Crystal, Case, Functional, Remark, ⁷¹Ga quadrupole coupling constant (C_Q) [MHz]
low-density a-InGaZnO4 (ρ = 5.24 g/cm³), "Ga atom (bonded to 4 O; 2.19 Å from the defect) at an O vacancy (charge +2; the missing O was bonded to 1 Ga and 2 Zn; nearest metals Zn at 1.9 Å, Zn at 2.0 Å, Ga at 2.2 Å, Zn at 3.3 Å and Ga at 3.5 Å)", LAK on r²SCAN geometries, such values missed their lab check; a learned potential made the glass, 30.5